Calculated properties

At the r2SCAN+rVV10 level, amorphous Si52Y37Al11 oxide (remark: a learned potential made the glass) shows a harmonic heat capacity (100 K) of 0.225 J/(g K), a harmonic heat capacity (150 K) of 0.346 J/(g K), a harmonic heat capacity (200 K) of 0.442 J/(g K), a harmonic heat capacity (250 K) of 0.519 J/(g K), a harmonic heat capacity (300 K) of 0.580 J/(g K) and a harmonic heat capacity (400 K) of 0.669 J/(g K).
At the r2SCAN+rVV10 level, amorphous Nb35Ta24Ti16Te25 oxide (remark: a learned potential made the glass) shows an electronic dielectric constant of 4.61 and a static dielectric constant of 24.9.